First-principles data

- IrFeCaP2 (I-4m2): r2SCAN V_zz at the P nucleus 4.78 ×10²¹ V/m², quadrupole asymmetry parameter for phosphorus 0.51
- RhZr2Ge2 (P4/mbm): r2SCAN V_zz at the Ge nucleus 7.72 ×10²¹ V/m², quadrupole asymmetry parameter for germanium 0.47, absolute value of the nuclear quadrupole coupling constant of germanium 36.6 MHz, highest NQR transition frequency for Ge 5.99 MHz
- SrCe2ZnN4 (Cmcm): r2SCAN V_zz at the Zn nucleus -4.09 ×10²¹ V/m², quadrupole asymmetry parameter for zinc 0.33, absolute value of the nuclear quadrupole coupling constant of zinc 12.1 MHz, highest NQR transition frequency for Zn 3.55 MHz
- W2CoLa2Ba2O12 (R-3m): r2SCAN+U V_zz at the W nucleus 13.9 ×10²¹ V/m², quadrupole asymmetry parameter for tungsten 0.00
- AlCrTiC (P63mc): r2SCAN V_zz at the Ti nucleus 3.04 ×10²¹ V/m², quadrupole asymmetry parameter for titanium 0.07, absolute value of the nuclear quadrupole coupling constant of titanium 18.1 MHz, highest NQR transition frequency for Ti 3.89 MHz, V_zz at the Cr nucleus -0.89 ×10²¹ V/m², quadrupole asymmetry parameter for chromium 0.77
- Al4Au6La (P-6m2): r2SCAN V_zz at the La nucleus -7.13 ×10²¹ V/m², quadrupole asymmetry parameter for lanthanum 0.00, absolute value of the nuclear quadrupole coupling constant of lanthanum 35.5 MHz, highest NQR transition frequency for La 7.61 MHz
- WMnO3F2 (Cmcm): r2SCAN+U V_zz at the Mn nucleus -7.58 ×10²¹ V/m², quadrupole asymmetry parameter for manganese 0.76, absolute value of the nuclear quadrupole coupling constant of manganese 60.5 MHz, highest NQR transition frequency for Mn 16.7 MHz, V_zz at the W nucleus 15.7 ×10²¹ V/m², quadrupole asymmetry parameter for tungsten 0.78
- Y3PSe2 (Immm): r2SCAN V_zz at the P nucleus 1.64 ×10²¹ V/m², quadrupole asymmetry parameter for phosphorus 0.29, V_zz at the Se nucleus -2.61 ×10²¹ V/m², quadrupole asymmetry parameter for selenium 0.51
- Ba2ZnP6O28 (C2/c): r2SCAN V_zz at the Ba nucleus -9.13 ×10²¹ V/m², quadrupole asymmetry parameter for barium 0.26, absolute value of the nuclear quadrupole coupling constant of barium 52.1 MHz, highest NQR transition frequency for Ba 26.3 MHz, V_zz at the Zn nucleus -19.4 ×10²¹ V/m², quadrupole asymmetry parameter for zinc 0.09
- ZnSnTeO6 (P321): r2SCAN V_zz at the Zn nucleus -1.18 ×10²¹ V/m², quadrupole asymmetry parameter for zinc 0.46, absolute value of the nuclear quadrupole coupling constant of zinc 3.49 MHz, highest NQR transition frequency for Zn 1.01 MHz, V_zz at the Sn nucleus -3.71 ×10²¹ V/m², quadrupole asymmetry parameter for tin 0.03
- Pd5BaSb2 (Immm): r2SCAN V_zz at the Ba nucleus -3.34 ×10²¹ V/m², quadrupole asymmetry parameter for barium 0.01, absolute value of the nuclear quadrupole coupling constant of barium 19.1 MHz, highest NQR transition frequency for Ba 9.54 MHz, V_zz at the Sb nucleus -18.7 ×10²¹ V/m², quadrupole asymmetry parameter for antimony 0.84
- C14H15Br2NO (P-1): r2SCAN+rVV10 V_zz at the O nucleus -14.3 ×10²¹ V/m², quadrupole asymmetry parameter for oxygen 0.27, absolute value of the nuclear quadrupole coupling constant of oxygen 8.88 MHz, highest NQR transition frequency for O 2.63 MHz, V_zz at the N nucleus -8.51 ×10²¹ V/m², quadrupole asymmetry parameter for nitrogen 0.14
- CoFeRhS4 (P4122): r2SCAN V_zz at the Rh nucleus -1.70 ×10²¹ V/m², quadrupole asymmetry parameter for rhodium 0.48
- LaY2Cu4Ge4 (Immm): r2SCAN V_zz at the La nucleus 4.79 ×10²¹ V/m², quadrupole asymmetry parameter for lanthanum 0.44, absolute value of the nuclear quadrupole coupling constant of lanthanum 23.9 MHz, highest NQR transition frequency for La 5.01 MHz, V_zz at the Y nucleus 3.69 ×10²¹ V/m², quadrupole asymmetry parameter for yttrium 0.02
- Ga2Sc6ON (Fm-3m): r2SCAN V_zz at the N nucleus 0.00 ×10²¹ V/m²
- Sn3Ag5Sr2 (Ibam): r2SCAN V_zz at the Sr nucleus 2.46 ×10²¹ V/m², quadrupole asymmetry parameter for strontium 0.38, absolute value of the nuclear quadrupole coupling constant of strontium 18.1 MHz, highest NQR transition frequency for Sr 2.99 MHz